First-principles data

According to r2SCAN on r2SCAN+rVV10 geometries, a free-standing (-111) slab of monoclinic (P21/c) ZrO2 with 6 cation layers (Zr-site Be doping at mid-thickness, 1 Be and 1 vacant O site per 44 Å² of film, uncapped) (remark: not checked against measurements) has a Be solution energy with wurtzite BeO as the Be source and monoclinic ZrO2 as the sink of 3.039 eV per Be and a size of the change in the vacuum-level discontinuity caused by doping of 0.31 eV. According to r2SCAN+rVV10, a vacuum-separated Hf0.5Zr0.5O2 (001) slab containing 6 cation planes and constructed from the non-centrosymmetric orthorhombic structure (space group Pca2_1) (polar axis c, Hf and Zr in alternating planes, 1×2 cell, with 2 OH⁻ on the positive face and 2 H⁺ on the negative face, doped with 1 Be for Hf and 1 O vacancy per 53 Å² cell, dopants in the outermost cation layer at the negative face) (remark: not checked against measurements; includes a lasting rearrangement of the host) has a Be solution energy with wurtzite BeO as the Be source and monoclinic HfO2 as the sink of 0.169 eV per Be.